Computed values

Q: What does r²SCAN+rVV10 give for rutile-phase TiO₂ with 1 substitutional Si on the Ti sublattice per 8-formula-unit supercell (P1 phase, (110) film epitaxially constrained to the SnO₂ lattice, ideal rutile frame with a ≤ b) (remark: not checked against measurements; for one orientation of the dopants)?
A: The lattice constant a is 4.594 Å, the lattice constant b is 4.608 Å, the lattice constant c is 3.201 Å, the volume per formula unit is 33.73 Å³ and the largest deviation of a cell angle from 90° is 3.5 degrees.

Task: estimate the ωB97M-V/SMD//B3LYP-D4 with no outer waters result for the aqueous species PtCl₃(H₂O)⁻ (singlet with a square-planar ligand arrangement).
Answer: lowest Wiberg bond order from Pt to Cl 0.46, highest Wiberg bond order from Pt to Cl 0.58 and Wiberg bond order from Pt to water 0.27

Q: What does r²SCAN-D4//ωB97X-D3(BJ) give for the dissociation of ZrClBr₃ into ZrClBr₂ and Br in the gas phase (remark: not checked against measurements)?
A: The bond dissociation energy at 0 K is 4.29 eV.

Q: What does r²SCAN-D4//ωB97X-D3(BJ) give for the gas-phase dissociative ionization e⁻ + SiCpMe3 → SiMe3 + Cp⁺ + 2 e⁻ (remark: not checked against measurements)?
A: The thermochemical threshold energy at 0 K is 11.16 eV.

Q: What does r²SCAN give for an In atom (with a share of the trapped electrons; neighbours O at 2.17, 2.25, 2.26, 2.26 and 2.63 Å; nearest metal Ga at 2.62 Å; 1.76 Å from the defect) at an O vacancy (charge 0; the missing O was bonded to 2 In and 1 Ga; nearest metals Ga at 1.5 Å, In at 1.8 Å, In at 2.4 Å, Zn at 3.2 Å and Zn at 3.2 Å) in a-InGaZnO₄ obtained at a quenching rate of 3 K ps⁻¹ (remark: not checked against measurements; a learned potential made the glass; with the core hole its sign may differ)?
A: The initial-state In 1s binding-energy shift (relative to its element's mean in the defect-free film) is 0.49 eV and the initial-state In 1s binding-energy shift (relative to the same atom without the defect) is 0.20 eV.

Q: What does ωB97M-V//r²SCAN+rVV10 with a CCSD(T) cluster correction give for the reaction O-SiMe2(NMe2)* + H2O → O-SiMe(NMe2)(OH)* + CH4 (co-reactant's ligand exchange; following O-H* + SiMe2(NMe2)2 → O-SiMe2(NMe2)* + HNMe2; the grafted Si is bonded to one O of the surface) on α-cristobalite SiO₂(101) with 4.9 Q3 silanols (single Si-OH) per nm² (slab model with a 1.63 nm² lateral cell) (remark: r2SCAN+rVV10 missed its lab check on barriers; a higher saddle may lie on the way)?
A: The activation barrier (from the adsorbed state) is 2.57 eV, the transition-state energy (relative to the separated reactants) is 1.88 eV and the reverse barrier (from the adsorbed products) is 3.18 eV.

Task: estimate the ωB97M-V/C-PCM//B3LYP-D4 result for Si-O cleavage by aqueous HF/HCl in a Si(OSiH₃)₂F-OSiH₃ cluster representing SiO₂ (3 additional explicit water molecules, 1 M preassociated etchant, associative pathway) (remark: this method missed its lab check).
Answer: Gibbs energy of the reactant complex relative to the separated reactants (25 °C) 32.4 kJ/mol, Gibbs energy of the first transition state relative to the separated reactants (Si-F forms and H transfer, 25 °C) 74.6 kJ/mol, Gibbs energy of the first intermediate relative to the separated reactants (adduct, 25 °C) 60.5 kJ/mol, Gibbs energy of the second transition state relative to the separated reactants (H transfer, 25 °C) 59.2 kJ/mol, Gibbs energy of the second intermediate relative to the separated reactants (adduct, 25 °C) 47.2 kJ/mol and Gibbs energy of the product complex relative to the separated reactants (25 °C) 33.9 kJ/mol

Q: What does transition-state theory on HSE06-D3(BJ)//r²SCAN+rVV10 give for the reaction C5H7O2* + H2 → Hacac + H* at a full inhibitor layer of acetylacetone (enol) (bound by Hacac + OH* → C5H7O2* + H2O; 2.8 per nm²) on wurtzite CoO(0001) with 5.7 bridging OH per nm² (a model of cobalt's native oxide) (1.40 nm² cell, gas at 10 Pa) (remark: r2SCAN+rVV10 missed its lab check on layers' densities and losses)?
A: The Arrhenius activation energy of desorption of the gaseous product (250 °C) is 0.59 eV and the log10 of the rate constant of desorption of the gaseous product in s⁻¹ (250 °C) is 12.4.

Task: estimate the B3LYP-D4/C-PCM result for the intermediate in the aqueous oxidation of the Si-Si bond of Si(SiH3)F2-SiH3 (a cluster model of silicon) by H2O2 (3 further explicit waters, etchant at 1 mol/L, multistep oxidation; at this point: adduct).
Answer: Si-Si distance (bond to the leaving group) 2.365 Å, Si-O distance (new bond) 1.849 Å and angle between the new bond and the bond to the leaving group 87 degrees

Task: estimate the ωB97X-D3(BJ) result for gaseous GeH2FCl⁺ (doublet, cation of: chlorofluorogermane).
Answer: Hirshfeld spin population on the F atom 0.00 and Hirshfeld spin population on the Cl atom 0.94

Task: estimate the r²SCAN result for Si [Fd-3m] (under a constant hydrostatic tension of 2 GPa, in shear on (111) along [11-2], other stresses relaxed, stress and strain counted from the hydrostatic state).
Answer: strain normal to the plane (at 42% shear strain) -1.8 % and strain normal to the plane (at 45.5% shear strain) -2.4 %

Task: estimate the HSE06 result for a Sn–vacancy defect pair (Sn(Ga)–V(N)) in GaN (gallium nitride) (net spin moment: 0 μB for charge +2, 1 μB for charge +1) (remark: such barriers missed their lab check, and real ones can be far lower).
Answer: classical capture barrier from the configuration-coordinate curves (hole capture at charge +1) 1.15 eV